According to PBEsol, AgPbRhS4 (Imma) (remark: doubtful: the gap is so narrow that the bands may be crossed or inverted) has a calculated band gap of 0.12 eV.
At the WC level, Al3As2Sb (P3m1) (+2% biaxial strain in the (0001) plane) shows a calculated band gap of 0.51 eV.
At the rVV10 level, Se3Zr (P2_1/m) (-3% biaxial strain in the (001) plane) shows a calculated band gap of 0.00 eV. Experimentally, unstrained Se3Zr (Se3Zr type, P21/m) has an optical gap of 1.25 eV.
At the HSE06 level, Hf2VW (Fm-3m) (on the lattice of Nb2VW) shows a calculated band gap of 0.00 eV.
According to HSE12s, SrTa2Pt2 (I4/mmm) has a calculated band gap of 0.00 eV.
At the LC-ωPBE level, GeSi (Imm2) shows a calculated band gap of 4.82 eV. Measurements on Si0.5Ge0.5 (alloy, amorphous) find an optical gap of 1.43 eV (film, hydrogenated a-Si,Ge:H, about 50 at.% Ge, magnetron sputtered, Tauc plot).
According to HSE12, Ag2CdSSe3Si (Cm) (+1% biaxial strain in the (001) plane) has a calculated band gap of 1.77 eV.
According to HSE06, ZrAlGa2 (P4/mmm) (on the lattice of ZrZnGa2) has a calculated band gap of 0.00 eV.
According to HSE06, Mg2Zn2SeTe3 (P-4m2) has a calculated band gap of 2.53 eV.
At the r2SCAN+SOC level, L12 InMg3 shows a calculated band gap of 0.00 eV. Experiment gives InMg3 (Pm-3m) a band gap of 0 eV (AuCu3 type, a metal, no gap).
At the r2SCAN+D3(BJ) level, CdF6Sn (P312) (on the lattice of MgSnF6) shows a calculated band gap of 4.73 eV.
At the HSE06 level, Ga2LaSi2 (P-3m1) shows a calculated band gap of 0.00 eV.
According to r2SCAN, rutile MoO2 (+2.4% shear strain between [110] and [001]) has a calculated band gap of 0.00 eV.
According to PBEsol+D3, S3Sr (P-42_1m) has a calculated band gap of 1.46 eV.
According to HSE06+D3(BJ), Al2S3 (C2/m) has a calculated band gap of 3.21 eV. In experiments on Al2S3 (α, P61), the band gap is 4.1 eV (300 K).
At the LDA level, Cd2MgSTe2 (C2) (remark: doubtful) shows a calculated band gap of 0.29 eV.
At the HSE06 level, CoGaNi2 (P4/mmm) (-2% uniaxial strain along [001]) shows a calculated band gap of 0.00 eV.
At the HISS level, AlV (Cm) shows a calculated band gap of 0.00 eV.
According to PBEsol, Y2Ag2TeSSe2 (Cm) has a calculated band gap of 0.75 eV.
According to r2SCAN, AlB3N4 (P-4m2) (at 6 GPa) has a calculated band gap of 3.92 eV.
At the SCAN0 level, In3AlN4 (Cm) (on the lattice of Ga3AlN4) (remark: doubtful) shows a calculated band gap of 1.60 eV.
According to r2SCAN, Hf2LaNi (P4/mmm) has a calculated band gap of 0.00 eV.
At the r2SCAN+SOC level, Cu3Ir4 (R3) (at 20 GPa) shows a calculated band gap of 0.00 eV.
At the DSH level, NaScSe2 (P-3m1) shows a calculated band gap of 2.74 eV.
According to B3PW91, Cu2InLaO4 (P-3m1) has a calculated band gap of 1.97 eV.
At the HSE06 level, Li2S3SeTa2 (P3m1) (+0.75% uniaxial strain along [1-100]) shows a calculated band gap of 1.09 eV.
According to HSE06, MgCdZnTe3 (R3m) has a calculated band gap of 1.96 eV.
At the LDA level, AlInSSe (P3m1) shows a calculated band gap of 1.04 eV.
At the PBEsol level, CuIrRuTi (Pmmm) shows a calculated band gap of 0.00 eV.
According to PBE0, BeZn4Se2Te3 (Cm) has a calculated band gap of 2.73 eV.
At the HSE12+SOC level, double perovskite GeLa2MgO6 (+1% uniaxial strain along [11-20]) (remark: doubtful: the cells may differ in a second way, such as a distortion that only some of them made, so their differences needn't come from the stated change) shows a calculated band gap of 5.89 eV.
According to HSE06, Ba3S4Sr (P4/mmm) has a calculated band gap of 3.16 eV.